First-principles data

SrZn2TeO6 (R-3) | DFT (PBEsol) (remark: without LO-TO splitting) | highest zone-center phonon 660 cm⁻¹